| crystal | case | functional | remark | bond distance R(Si–O) [Å] | bond distance R(Si–C) [Å] | Si–O(surf) bond length [Å] | height above the topmost non-hydrogen atom of the adsorbate-free surface [Å] |
|---|---|---|---|---|---|---|---|
| α-cristobalite SiO2(101) with 4.9 single silanols per nm² | Si atom (in C3H9O2Si; bonded to 2 O and C, and to O of the surface) of the adsorbed product of the step O-H* + SiMe(OMe)3 → O-SiMe(OMe)2* + MeOH, coverage 0.61 per nm² | r2SCAN+rVV10 | the product may have lower forms | 1.64 | 1.84 | 1.62 | 1.2 |